Computed values

Q: What does r2SCAN ΔSCF on r2SCAN+rVV10 geometries give for a C atom (in C2H5; bonded to 3 H and C) of reacted GaEt3 (split into C4H10Ga (on Co and Si) and C2H5 (on Si)) on clean CoSi2(111) surface with Si–Co–Si trilayer termination (adsorbate coverage of 0.91 per nm²) (remark: its lab check passed, but had no case like this; other products may be lower)?
A: The core-level C 1s binding energy (from the Fermi level, calibrated to one measured line) is 283.88 eV.

Q: What does LAK on r2SCAN geometries give for a Zn atom (bonded to 4 O; 3.08 Å from the defect) at an O vacancy holding two H (charge +2; as one H on metal and a hydroxyl; the missing O was bonded to 1 In, 1 Ga and 2 Zn; nearest metals Zn at 1.7 Å, Ga at 2.0 Å, Zn at 2.1 Å, In at 3.0 Å and Ga at 3.4 Å) in amorphous indium gallium zinc oxide with an atomic ratio of In:Ga:Zn = 3:1:2 (remark: such values missed their lab check; a learned potential made the glass; includes a lasting rearrangement of the glass)?
A: The quadrupole coupling C_Q of ⁶⁷Zn is 25.4 MHz.

Q: What does DFT (r2SCAN) give for Si substituting for Co at the coincidence interface of Si-terminated CoSi2(111) with N-terminated WC-type TaN(0001) (substituting for Co 1.0 Å from the interface plane, one antisite atom per 0.86 nm², matched at 7:12 surface cells, rotated by 10.9°, TaN strained by -2.2% and -2.2%) (remark: not checked against measurements; an idealized interface, with no sites tried inside the TaN; a lower structure may exist; the clean interface may be only metastable)?
A: The segregation energy from a substitutional site in bulk CoSi2 (negative if bound) is -1.04 eV.

Q: What does DFT (r2SCAN) give for an O atom (bonded to 2 In and 1 Ga; 2.65 Å from the defect) at an O vacancy (charge +2; the missing O was bonded to 1 In, 1 Ga and 1 Zn; nearest metals In at 2.3 Å, Zn at 2.4 Å, Ga at 2.7 Å, Zn at 2.9 Å and Zn at 3.5 Å) in a-InGaZnO4 (low density, 4.75 g/cc) (remark: not checked against measurements; a learned potential made the glass; includes a lasting rearrangement of the glass; without the cell's charged background, about 0.2 eV higher per unit of positive charge; with the core hole its sign may differ)?
A: The initial-state O 1s binding-energy shift (relative to its element's mean in the defect-free film) is 0.47 eV and the initial-state O 1s binding-energy shift (relative to the same atom without the defect) is 0.46 eV.